{"formula": "Sn3Rh9Lu3Si2", "sg": "P-62m", "xc": "DFT (r2SCAN)", "formation energy per atom [eV atom⁻¹]": -0.94}
{"formula": "K2Pt4B", "sg": "I4/mmm", "xc": "DFT (r2SCAN)", "cell volume per atom [Å^3/atom]": 23.1}
{"formula": "PdLi2F5", "sg": "Cc", "xc": "DFT (r2SCAN)", "cell volume per atom [Å^3/atom]": 13.3}
{"formula": "Ir6Lu2B", "sg": "P4/mmm", "xc": "DFT (r2SCAN)", "calculated E_gap [eV]": 0.00}